Calculations on LaP (space group P6₃/mmc, #194) (temperature: 900, bands: hse06, carriers: electrons, doping: 19) with r²SCAN's bands fitted to HSE06's (with spin-orbit coupling) yield a HSE06+SOC band gap of the bands used of 0.19 eV. With r²SCAN+U, we obtain for TiWO₅ (space group P4/n, #85) a bulk modulus B0 of 37 GPa. Calculations on PdGe₃O₈ (space group Cmmm, #65) (temperature: 300) with DFT (r2SCAN) yield a lattice thermal conductivity along the most conductive direction at 300 K (BTE, r2SCAN) of 52.75 W/(m·K), an average LTC at 300 K excluding isotope scattering, from r2SCAN Boltzmann transport calculations of 41.40 W/(m·K), a proportion of heat-carrying phonon scattering due to four-phonon interactions in an r2SCAN BTE calculation at 300 K of 4.0 %, a cutoff MFP giving half of the total lattice thermal conductivity at 300 K by the BTE with the r2SCAN meta-GGA of 74.7 nm, a lattice thermal conductivity along the a axis at 300 K from the Boltzmann transport equation with r2SCAN of 31.02 W/(m·K) and a lattice thermal conductivity along the b axis at 300 K (BTE, r2SCAN) of 33.82 W/(m·K). With r²SCAN+rVV10, we obtain for Pb₇Sb₂F₂₀ (space group C2/m, #12) an atomic volume of 16.1 A^3/atom. Calculations on Li₂PbSnBi₆ (space group R3m, #160) with HSE06, intrinsic part, bands filled at 300 K yield a HSE06 SHC of 510 ħ/e S/cm and a HSE06 spin Hall conductivity with spin polarization parallel to the spin current of 254 ħ/e S/cm. Calculations on SrCrO₄ (space group I4₁/a, #88) with DFT (r2SCAN) yield a bulk modulus B0 of 77 GPa. Calculations on the (21-1) YInO₂F₂ surface (space group P2₁, #4) with DFT (r2SCAN) yield a surface energy γ of 0.97 J/m^2. Experiment gives ZrN (NaCl type, Fm-3m) a shear modulus of 159 GPa. Experiment gives ZrN (fcc, Fm-3m) a Young's modulus of 495 GPa. Calculations on ZrN (space group P63/mmc) with DFT (r2SCAN) yield a modulus of elasticity in shear of 155 GPa and a Young's modulus (Y) of 388 GPa.